* amorphous indium gallium zinc oxide with an atomic ratio of In:Ga:Zn = 3:2:1, Ga atom (bonded to 4 O; to 5 O without the defect; 2.42 Å from the defect) at an O vacancy (charge +2; the missing O was bonded to 1 In, 2 Ga and 1 Zn; nearest metals In at 2.3 Å, Ga at 2.3 Å, Ga at 2.4 Å, Zn at 2.9 Å and Ga at 3.0 Å): LAK on r2SCAN geometries (remark: such values missed their lab check; a learned potential made the glass) gallium-71 quadrupolar coupling C_Q 33.2 MHz
* Na substituted at the Ti position in non-crystalline Ti35Al15N50, unweighted average over sites: r2SCAN (remark: a learned potential made the glass) QTAIM charge of Na 0.82 e, QTAIM atomic volume of Na 7.3 Å^3, Na magmom 0 Bohr magnetons, dNN of Na 2.21 Å
* Al3Nb (I4/mmm), D0₂₂ type, tensile loading along [100] superimposed on 8 GPa hydrostatic pressure held fixed, remaining stresses relaxed, stress and strain referred to the pressurized reference state: r2SCAN (remark: past the first instability in r2SCAN) transverse strain perpendicular to the loading direction and to [010] at 15% tensile strain -0.1 %, transverse strain perpendicular to the loading direction and to [010] at 16.2% tensile strain 0.3 %, transverse strain perpendicular to the loading direction and to [010] at 17.5% tensile strain 5.7 %
* InGaZnO4 with an amorphous structure, O atom (bonded to 1 In, 1 Ga and 1 Zn; 2.84 Å from the defect) at an O vacancy with one H 3.5 Å away (charge -1; as H on metal; the missing O was bonded to 3 In and 1 Zn; the metals nearest to the vacant site are Zn at 1.5 Å, Zn at 1.7 Å, Zn at 1.8 Å, Zn at 2.4 Å and Zn at 3.2 Å): LAK on r2SCAN geometries (remark: such values missed their lab check; a learned potential made the glass; metals trap two of the electrons, and in HSE06 such forms are almost never as stable as charge +1; includes a lasting rearrangement of the glass) ¹⁷O quadrupolar coupling constant C_Q -3.56 MHz
* inward diffusion of N at the Si/Ti-terminated C54-TiSi2(131) surface, axes a < b < c, the most weakly bound atom of an adsorbed layer of 9.5 N atoms/nm² (7 per cell), with the others left on the surface, from its most stable site on the surface to that up to 2.15 Å deep: r2SCAN+rVV10 + harmonic transition-state theory on rescaled rev-vdW-DF2 geometries and vibrations (remark: not checked against measurements; the layer reconstructs the surface, and other reconstructions may be lower; a lower route may have been missed) log₁₀ rate constant (s⁻¹) at 200 °C -6.8, log₁₀ rate constant (s⁻¹) at 300 °C -3.3, log₁₀ rate constant (s⁻¹) at 400 °C -0.9
* the reaction Mo((CH3)3CN)2Cl2* → Mo((CH3)3CN)Cl2* + (CH3)3CN* on Mo(110) precovered with 6.8 Cl per nm², 1.75 nm² cell: rev-vdW-DF2 (remark: this method missed its lab check on clean surfaces' barriers; a ligand has nearly left the adsorbed molecule) reaction barrier measured from the adsorbed reactant 0.73 eV
* amorphous Si3N4 slab bearing 4.3 NH2 and 4.3 NH per square nanometer of surface, etch step (*N)2(*NH)SiF + HCl(g) → (*N)(*NH)SiClF + *NH (HCl breaking the Si-N back bond (to *N)), Si center, neighbors before reaction F (1.61 Å), N (1.70 Å), N (1.78 Å) and N (1.82 Å), scission of the 1.78 Å bond, 1.16 nm² cell: rev-vdW-DF2//r2SCAN+rVV10 (remark: not checked against measurements; its edge-sharing tetrahedra may be unusually reactive; one patch of a glass that a learned potential made; one site of one small amorphous model; the surface is metastable, as it has a lower form) energy of reaction (infinitely separated reactants to product) -0.68 eV
* amorphous In-Ga-Zn oxide (In:Ga:Zn = 5:1:3), In atom (bonded to 6 O at 2.18 to 2.39 Å), defect-free, quenched sample 5: r2SCAN with semicore states (remark: such values missed their lab check, which had only other elements; a learned potential made the glass) ¹¹⁵In C_Q 222 MHz
* Cu(100) with subsurface interstitial H, weakest-bound of 9 H_ads per cell (15.4 nm⁻²) taken to its lowest-energy H_sub site ≤ 2.15 Å deep, the rest remaining H_ads: rev-vdW-DF2 (remark: this method missed its lab check on pure metals; a host atom moved far off its site; metastable, as a structure with another adatom moved lies lower) energy relative to adsorbed H -0.09 eV
* YF3(010), reaction YBr2* + F* → Y vacancy + YFBr2(g) at a top Y atom (originally bonded to 8 F), 1.66 nm² cell: r2SCAN+rVV10 (remark: not checked against measurements) ΔE_des of the etch product 6.37 eV
* gas-phase protolysis SiH(N(CH3)2)3 + CH3SH → SiH(N(CH3)2)2(SCH3) + HN(CH3)2: PBE0-D3(BJ)//ωB97X-D3(BJ) heat of reaction ΔH at 298 K -1.9 kJ mol⁻¹
* Si–H bond-breaking reaction of the model silicon cluster SiH(SiH3)F-H with water in the aqueous phase, associative pathway in pure water, 3 extra explicit H2O: PBE0-D3(BJ)/SMD//B3LYP-D4 (remark: this method missed its lab check; the change with temperature is unreliable) log10 of the Eyring rate constant per bond (s⁻¹) in pure water at 80 °C 2.7, log10 of the Eyring rate constant per bond (s⁻¹) in pure water at 160 °C 3.2
* ordered Ga0.5Al0.5Sb (P-4m2), substitutional tin on the gallium site (Sn_Ga), ordered phase of the alloy: DD-RSH-CAM (remark: this method missed its lab check) most positive stable charge 1 e, lowest stable charge state 0.00 e
* Si0.5Ge0.5(100)-2×1 with one Cl saturating the dangling bond of each dimer atom, etch step (*Si)GeCl3 → *SiCl + GeCl2(g) (GeCl2 leaving; once the site has reacted with 2 HCl), initial-state bond distances at the Ge site: 2.15, 2.15 and 2.15 Å to Cl, 2.43 Å to Si, with two of these bonds (2.15, 2.43 Å) breaking, surface cell of 1.22 nm²: r2SCAN+rVV10 (remark: includes the strain of a crowded layer; its k-points omit Γ, so the gap may be too wide; one random arrangement of the alloy) vacuum-aligned HOMO level of the starting slab -6.34 eV, energy of the lowest unoccupied state of the initial slab, referenced to vacuum -4.75 eV
* bare anatase TiO2(001), etch step HBr(g) → Br (on 1 Ti) + H (on 1 O), with the surface's Ti-O parted (HBr splitting its H-Br bond, starting over Ti and O), 1.28 nm² cell: r2SCAN+rVV10 (remark: the surface is metastable, as it has a lower form) ZPE correction to the reaction energy (separated reactants → product) 0.13 eV
* layered hexagonal (held flat) AlN with Zn on 16.7% of the cation sites and Hf on 16.7% of the cation sites, clamped to the wurtzite phase's (0001) plane at +2% biaxial strain, one quasi-random Al32Zn8Hf8N48 cell: LDA (remark: not checked against measurements) cell length a 3.256 Å, unit-cell edge c 4.446 Å
* amorphous In-Ga-Zn oxide (In:Ga:Zn = 3:1:2), Zn atom (bonded to 4 O and 1 H; to 6 O without the defect; 1.92 Å from the defect) at an O vacancy holding one H (charge -1; as H on metal; the missing O was bonded to 1 In and 3 Zn; nearest metals Zn at 1.7 Å, Zn at 1.9 Å, In at 2.0 Å, Zn at 2.1 Å and Zn at 3.3 Å): r2SCAN (remark: not checked against measurements; a learned potential made the glass; it may ionize in a larger cell; metals trap two of the electrons, and in HSE06 such forms are almost never as stable as charge +1; without the cell's charged background, about 0.2 eV higher per unit of positive charge; with the core hole its sign may differ) initial-state contribution to the Zn 1s binding energy shift from the average over Zn atoms in the defect-free film 0.29 eV, initial-state chemical shift of the Zn 1s XPS binding energy from the same atom's defect-free value 0.63 eV
* SiHCl3* → SiHCl2* + Cl* on Si-terminated CoSi2(111) with 9.0 Cl nm⁻² preadsorbed, 1.12 nm² of surface per periodic cell: harmonic transition-state theory on optB88-vdW//rev-vdW-DF2 (remark: the same calculation in rev-vdW-DF2 missed its lab check on clean surfaces' barriers; the surface itself rearranges; the layer rearranges into a higher form than its reference, and a lower one may exist; the barrier may be too high, as the path starts above the reactants' lowest state; the saddle has no imaginary mode on a rigid slab; may include a further rebuilding of the surface; the saddle is mainly another motion than the bond's breaking) log10 of the backward rate constant in site⁻¹ s⁻¹ at 300 °C and unit coverages -3.9
* c-In2O3, indium–oxygen divacancy (v_In–v_O), 6-fold O-coordinated In site, mean distance 2.19 Å, total magnetic moment 1 μB for q = +2 and 0 μB for q = +1: DD-r2SCAN (remark: one charge is never the lowest (negative U)) ε(1+/2+) − Ev 2.07 eV, Ec − ε(1+/2+) 1.45 eV
* a-SiO2 (4.1 OH/nm²), band of the bend of OH bonded to Si (mixed with the antisymmetric Si-O stretch of OH bonded to Si; the 3rd highest in wavenumber of 3 such; one mode per cell) at the reacting site after the step (O)2Hf(NEtMe)2* + H2O → (O)2Hf(NEtMe)(OH)* + HNEtMe (earlier: Hf(NEtMe)4 binds at O-H and loses NEtMe as HNEtMe, then the grafted group loses NEtMe as HNEtMe to another O-H), cell covering 1.5 square nanometres: r2SCAN+rVV10 (remark: not checked against measurements; one small patch, and a learned potential made the glass; the product may have lower forms) IR band intensity per simulation cell (electric field along the surface normal) 5.9 km/mol
* bulk diffusion of Si in Ru: RPBE (remark: the same calculation in r2SCAN missed its lab check) overall diffusion activation energy (migration plus any defect formation) 4.02 eV
* reaction Hf(N(CH3)2)2Cp(NH)* → Hf(HN(CH3)2)(N(CH3)2)CpN* on Hf/N-terminated HfN(100): harmonic transition-state theory on optB88-vdW//rev-vdW-DF2 (remark: the same calculation in rev-vdW-DF2 missed its lab check on barriers; the barrier may be far too high, as the path may not begin at the reactant's lowest pose; further bonds break past the saddle) log10 k_fwd (s⁻¹) at 200 °C -10.8, log10 k_fwd (s⁻¹) at 300 °C -6.5, log10 k_fwd (s⁻¹) at 400 °C -3.4, base-10 logarithm of the reverse reaction rate constant in s⁻¹ at 300 °C 1.5
* Cl dopant at the O site of amorphous In-Zn-O with cation ratio In:Zn = 1:2: DD-PBE0 (remark: a learned potential made the glass; not checked against measurements; the sites that gave a value needn't be typical) width (standard deviation) of the distribution over sites of V_O filling energies (from half a molecule of Cl2, charge going from +2 to +1, EF = E_CBM) 0.97 eV
* aqueous cleavage of the Ge-Ge bond of Ge(OGeH3)(GeH3)2-GeH3 (a cluster model of germanium under its native oxide) by water, associative pathway in pure water, 3 extra explicit H2O: ωB97M-V/SMD//B3LYP-D4 (remark: this method missed its lab check; in ωB97M-V/SMD it lies below a neighboring minimum, so is no barrier from that side) Gibbs free energy of the first transition state (Ge-O bond formation and H transfer) relative to the separated reactants at 25 °C 130.8 kJ mol⁻¹, Gibbs free energy of TS3 (H transfer) relative to the separated reactants at 25 °C 126.8 kJ mol⁻¹
* aqueous-phase Si–N bond cleavage by H2O in the silicon nitride model cluster SiF3-N(SiH3)2, no explicit water beyond the model, etchant concentration 1 mol·L⁻¹, associative mechanism: PBE0-D3(BJ)/SMD//B3LYP-D4 (remark: this method missed its lab check) G_rel of the reactant complex (RC) at 25 °C, with the infinitely separated reactants set to zero 21.4 kJ mol⁻¹, Gibbs free energy of the first transition state (Si-O bond formation) relative to the separated reactants at 25 °C 29.2 kJ mol⁻¹, G_rel of the 1st intermediate (adduct, T = 25 °C, referenced to separated reactants) 27.9 kJ mol⁻¹, relative free energy of the second transition structure (H transfer) at 25 °C, with the sum of the isolated reactants set to zero 109.0 kJ mol⁻¹, Gibbs free energy of the second intermediate (adduct) relative to the separated reactants at 25 °C 5.0 kJ mol⁻¹, free energy at 25 °C of the third activated complex (cleavage of the Si-N bond) with the separated reactants taken as zero 11.9 kJ mol⁻¹
* cubic Sc2O3, nitrogen–nitrogen defect pair (N_O–N_O), ground-state configuration in each charge state: HSE06 (remark: the supercell may bias an open shell's anisotropy; not checked against measurements) lowest principal value of the force dipole tensor at defect charge q = +2, Fermi level at the top of the valence band (positive when it dilates the crystal) 1.2 eV, second-largest principal value of the elastic dipole tensor Pij at q = +2 with the Fermi level at the valence band edge (positive sign for expansion) 8.2 eV, largest principal value of the elastic dipole tensor in charge state +2 with the Fermi level at the VBM (positive for lattice expansion) 13.1 eV
* Ga2O3 with an amorphous structure, O atom (bonded to 3 Ga; 3.50 Å from the defect) at an O vacancy with one H 2.6 Å away (charge -1; as H on metal; the missing O was bonded to 4 Ga; the metals nearest to the vacant site are Ga at 1.5 Å, Ga at 1.8 Å, Ga at 2.3 Å, Ga at 2.3 Å and Ga at 3.3 Å): HSE06 on r2SCAN geometries (remark: such values missed their lab check; a learned potential made the glass; metals trap two of the electrons) ¹⁷O quadrupolar coupling constant C_Q 7.27 MHz
* V_O near the Al2O3/InAs(001) interface (In-terminated InAs), in InAs, 0.2 Å from Al2O3/InAs interface 2, lower cation-terminated InAs(001) face, site coordinated by 1 Al and 2 In: r2SCAN (remark: one site in one model; shallow levels aren't counted; includes a wider rearrangement of the stack) stable charge state q for EF anywhere in the InAs band gap 2 e
* reaction of [MoO2(C6H5O2)2] with C6H6O2 in water to give [MoO(C6H4O2)(C6H5O2)2] and H2O, ligand, in any protonation state: catecholate: LC-ωPBE-D3(BJ)/SMD//B3LYP-D4 with no outer waters (remark: not checked against measurements, and ωB97M-V/SMD's mean absolute error on binding constants is 9.3 log units) log K at 25 °C -3.7
* a-GaZnO (Ga:Zn = 1:2), O atom (bonded to 2 Ga and 1 Zn at 1.86 to 1.98 Å), defect-free, melt-quenched sample 4: r2SCAN with semicore states (remark: such values missed their lab check; a learned potential made the glass) ¹⁷O quadrupolar coupling constant C_Q 4.38 MHz
* amorphous In-Ga oxide (In:Ga = 1:5), O atom (bonded to 2 In and 2 Ga; 3.15 Å from the defect) at interstitial H (charge -1; as a hydroxyl; nearest metals In at 2.5 Å, Ga at 2.6 Å, Ga at 2.6 Å, In at 3.0 Å and Ga at 3.2 Å): LAK on r2SCAN geometries (remark: such values missed their lab check; a learned potential made the glass; metals trap two of the electrons, and in HSE06 such forms are almost never as stable as charge +1) ¹⁷O quadrupolar coupling constant C_Q -4.44 MHz
* TaN (Fm-3m), free-standing 0.78 nm diameter [110] nanowire, 14 atoms per repeat, as Ta7N7, 300 K, current along the wire: PBEsol on rescaled r2SCAN geometries (remark: not checked against measurements) ballistic conductance at E − EF = -0.2 eV 3.00 G₀, ballistic conductance at E − EF = -0.1 eV 3.00 G₀, ballistic conductance at E − EF = +0.1 eV 3.23 G₀, ballistic conductance at E − EF = +0.2 eV 3.60 G₀